Simulation summary

DFT (PBEsol) run on Te [P3121] (remark: doubtful: two programs disagree under PBEsol) finished: thermal expansion coefficient along the c axis at 300 K = 3.920 10⁻⁶/K [observed: linear thermal expansion coefficient -1.6 10⁻⁶/K (A8, along c)]
DFT (r2SCAN) run on delafossite AgAlO2 [R-3m], at 3 GPa (remark: doubtful: the k-mesh, or the interpolation on it, may be too coarse) finished: thermal expansion coefficient along the c axis at 300 K = 2.896 10⁻⁶/K